Computed values

electron-impact production of O⁺ from gaseous CuO with neutral Cu and 2 free electrons in the final state; B2GP-PLYP-D3(BJ)//ωB97X-D3(BJ) (remark: not checked against measurements); thermochemical reaction threshold ΔE(0 K): 16.33 eV
gas-phase dissociation Ti(NEtMe) → Ti + NEtMe; CCSD(T)//ωB97X-D3(BJ) (remark: not checked against measurements; a ground state's spin is unsure); D_0: 2.83 eV
AlH₂(CH₃) on Al-terminated Al₃Ta(110); RPBE//rev-vdW-DF2 (remark: the same calculation in rev-vdW-DF2 missed its lab check on binding energies); harmonic Gibbs free energy of adsorption at 10 Pa and 200 °C: -0.34 eV; harmonic Gibbs free energy of adsorption at 10 Pa and 300 °C: -0.07 eV; harmonic Gibbs free energy of adsorption at 10 Pa and 400 °C: 0.19 eV
IrCl₂Br → IrCl₂ + Br (gas phase); B2GP-PLYP-D3(BJ)//ωB97X-D3(BJ) (remark: not checked against measurements); D_0: 2.11 eV
gas-phase EI fragmentation pathway MnBr₃ + e⁻ → MnBr₂ + Br⁺ + 2e⁻; PBE0-D3(BJ)//ωB97X-D3(BJ) (remark: not checked against measurements); thermochemical reaction threshold ΔE(0 K): 13.01 eV
hydroxylated monoclinic HfO₂(-111) surface (2.3 terminal OH/nm², 2.3 bridging OH/nm²), C atom (in C7H11HfN; bonded to 3 H and N; one of 2 alike) of the adsorbed product of the step O-H* + O-Hf(C5H5)(NMe2)2* → (O)2Hf(C5H5)(NMe2)* + HNMe2 (earlier: HfCp(NMe2)3 binds at O-H and loses NMe2 as HNMe2), at a coverage of 0.76/nm²; r2SCAN on r2SCAN+rVV10 geometries (remark: the product may have lower forms); C Bader charge (ground state): 0.30 e; Q_Bader of C (final state, incl. core-hole charge): -0.80 e; change in adsorbate Bader electron population from the ground state to the core-hole state (overestimates electron transfer): 0.16; spread of initial-state C 1s binding-energy shifts over like sites (maximum minus minimum): 0.18 eV
reaction TaCp(CO)4(g) + 2 SiCl4(g) + 13/2 H2(g) → TaSi2(s) + 5/2 C2H4(g) + 4 CO(g) + 8 HCl(g); ωB97M(2) with measured sublimation enthalpies and rev-vdW-DF2's formation energy of the solid (remark: the same calculation in ωB97M-V missed its lab check); reaction enthalpy ΔH at T = 298 K: 7.45 eV
VN in No. 187, ruthenium diffusing by the vacancy mechanism, N-site substitutional–vacancy pair, vacancy also on the N site; RPBE on r2SCAN geometries (remark: the same calculation in r2SCAN missed its lab check; an upper bound; a lower path may be missing); E_a for diffusion at constant c_v: 1.97 eV
polar orthorhombic (Pca21) ZrO2 with C on 6.25% of the cation sites, stress-free, one quasi-random Zr30C2O64 cell, single domain, axis 1 the long one and 3 along the polarization as counted from fluorite; r²SCAN (remark: not checked against measurements); C44: 72 GPa; C55: 67 GPa; C66: 98 GPa
non-polar orthorhombic ZrO₂ (space group Pbcn) co-doped with 6.25 cat.% Sc and 6.25 cat.% Ta, stress-free, Zr₂₈Sc₂Ta₂O₆₄ SQS supercell, one configuration; r2SCAN+rVV10; V/N_cation: 36.45 Å³
AlF₃⁻ production from (AlF₃)2(g) by electron attachment with loss of neutral AlF₃; ωB97M-V//ωB97X-D3(BJ) (remark: not checked against measurements); thermochemical reaction threshold ΔE(0 K): 1.25 eV
Al5/Ta(110), without surface reaction; r2SCAN+rVV10 (remark: this method missed its lab check); energy of the heaped or upright form less the flat-lying form: 0.49 eV
gaseous NbOF2⁺, singlet, cation of: difluorooxoniobium; ωB97X-D3(BJ); harmonic wave number ν̃ of vibration 1 of 6 in order of increasing energy: 157 cm^-1; harmonic wave number ν̃ of vibration 2 of 6 in order of increasing energy: 242 cm^-1; harmonic wave number ν̃ of vibration 3 of 6 in order of increasing energy: 293 cm^-1; harmonic wave number ν̃ of vibration 4 of 6 in order of increasing energy: 784 cm^-1; harmonic wave number ν̃ of vibration 5 of 6 in order of increasing energy: 798 cm^-1; harmonic wave number ν̃ of vibration 6 of 6 in order of increasing energy: 1152 cm^-1
molybdenum (111) surface with adsorbed C₆H₆, surface cell area 1.55 nm²; optB88-vdW//rev-vdW-DF2 (remark: not checked against measurements; a forced packing, past saturation); average E_ads at 3.2 adsorbates/nm², negative for exothermic adsorption: -0.96 eV
amorphous Ga-Zn mixed oxide with a molar Ga-to-Zn ratio of 2:1, O atom (of a hydroxyl; neighbours Zn at 1.95 Å (which has 4 O), Zn at 2.04 Å (2 O), Zn at 2.08 Å (5 O); H at 0.995 Å; 0.99 Å from the defect) at interstitial H (charge -1; as a hydroxyl; nearest metals Zn at 2.4 Å, Zn at 2.5 Å, Zn at 2.6 Å, Zn at 2.8 Å and Ga at 2.8 Å); r²SCAN (remark: such values missed their lab check; a learned potential made the glass; metals trap two of the electrons, and in HSE06 such forms are almost never as stable as charge +1; includes a lasting rearrangement of the glass); oxygen-17 quadrupolar coupling C_Q: -4.23 MHz; EFG asymmetry parameter η: 0.15
hydrogenated amorphous silicon carbon nitride (SiCN:H) with 39 at.% H (model composition Si₃₆N₂₂C₂₈H₅₄), reaction Si-H + H2S → Si-SH + H2 of one molecule with one Si-H bond, at one 1.49 Å bond picked as typical, with the attacked Si bonded to H at 1.49, N at 1.73, N at 1.78 and C at 1.95 Å, and the leaving H to 1 Si; PBE0-D3(BJ) on r2SCAN+rVV10 geometries (remark: the glass is a bond-switching model); calculated Γ-point band gap of the cell before the molecule is introduced: 5.49 eV; calculated supercell band gap at Γ with the unreacted molecule nearby: 5.52 eV; calculated Γ-point band gap of the cell at the transition state: 5.31 eV; calculated cell bandgap at the Γ point after the reaction: 5.53 eV
molecular O₂ interstitial defect in low-density a-InGaZnO₄ (4.75 g/cc), void-adjacent site where it sits as triplet O₂ in charge state 0, neither O bonded to a metal; HSE (remark: a learned potential made the glass; not checked against measurements, and a related check on crystals missed; one site in one model); transition level (0/2−) below E_c: 0.53 eV; acceptor level (0/−) below E_c: 0.88 eV; double acceptor level (−/2−) below E_c: 0.17 eV
amorphous oxide with a metal composition of In:Ga:Zn = 1:1:4, O atom (neighbours Zn at 1.95 Å (which has 4 O), Zn at 1.97 Å (4 O), Zn at 1.99 Å (2 O), Zn at 2.01 Å (3 O); 2.48 Å from the defect) at an O vacancy holding one H (charge -1; as H on metal; the missing O was bonded to 1 In and 3 Zn; nearest metals Zn at 1.6 Å, Zn at 1.8 Å, In at 2.0 Å, Zn at 2.1 Å and Zn at 3.5 Å); r2SCAN ΔSCF (remark: not checked against measurements; a learned potential made the glass; it may ionize in a larger cell; metals trap two of the electrons, and in HSE06 such forms are almost never as stable as charge +1; without the cell's charged background, about 0.2 eV higher per unit of positive charge); ΔE_B(O 1s) with respect to the pristine-film O average: -0.05 eV
the reaction N2H4* → NH2NH* + H* on Rh(211) precovered with 9.4 NH per nm², 1.07 nm² cell; rev-vdW-DF2 (remark: this method missed its lab check on clean surfaces' barriers; the surface itself rearranges); energy barrier for the surface reaction from the adsorbed initial state: 1.06 eV; E_TS − E(separately adsorbed products): 1.24 eV; E_a,app (from the gas-phase reactant): 0.34 eV; transition-state destabilization relative to the clean surface, both energies referenced to the gas (positive = less stable): 1.40 eV
gas-phase reaction LaPhCl2 → LaCl2 + Ph; a collision-limit estimate on PBE0-D3(BJ) (remark: not checked against measurements); upper bound on log10(k∞/s⁻¹) at 200 °C: -16.9; upper bound on log10(k∞/s⁻¹) at 300 °C: -10.7; upper bound on log10(k∞/s⁻¹) at 400 °C: -6.3
Ge–Si oxidation reaction between HO₂⁻ and the Ge(OH)₃–SiH₃ molecular cluster model of SiGe in aqueous solution, extra explicit H2O: 3, etchant: 1 mol/L, reaction type: multistep oxidation; ωB97M-V/C-PCM//B3LYP-D4 (remark: this method missed its lab check); Gibbs energy of the third intermediate relative to the separated reactants (with the bond broken and nothing in its place, 25 °C): -61.1 kJ/mol; G_TS4 − ΣG(isolated reactants) at 25 °C (cleavage of the Si–O bond and transfer of H): -51.7 kJ mol⁻¹; Gibbs energy of the fourth intermediate relative to the separated reactants (with the bond broken and nothing in its place, 25 °C): -94.2 kJ/mol; Gibbs energy of the fifth transition state relative to the separated reactants (Ge-O forms, O-O breaks and 2 H transfers, 25 °C): -9.3 kJ/mol; relative free energy of the product complex (PC) at 25 °C, with the sum of the isolated reactants set to zero: -460.7 kJ mol⁻¹
H-terminated Si(001)-(2×1) except at the reaction site, reaction NH3(g) → NH2* + H* (dissociative adsorption) at neighbouring atoms of two dimers in one row (bare Si and bare Si), 2.36 nm² surface cell; HSE06-D3(BJ)//r2SCAN+rVV10 (remark: not checked against measurements); E_ads of the unreacted molecule (negative = bound): -1.39 eV; reaction energy ΔE, separated reactants → product: -2.47 eV
monolayer WS₂ with an adsorbed Ir_3 cluster, lowest-energy geometry found, no chemical reaction with the support; rev-vdW-DF2 (remark: the same calculation in r2SCAN+rVV10 missed its lab check); −E_form per atom of the adsorbed cluster, relative to isolated adatoms (positive = stable): 1.15 eV; formation energy per metal atom (reference: bulk metal): 3.48 eV; binding energy per atom relative to free atoms (positive = bound): 4.23 eV
gas-phase reaction GeMe3(NHMe) → GeMe3 + NHMe; a collision-limit estimate on r2SCAN-D4//PBE0-D3(BJ) (remark: not checked against measurements); upper bound on log10(k∞/s⁻¹) at 200 °C: -15.7; upper bound on log10(k∞/s⁻¹) at 300 °C: -9.7; upper bound on log10(k∞/s⁻¹) at 400 °C: -5.5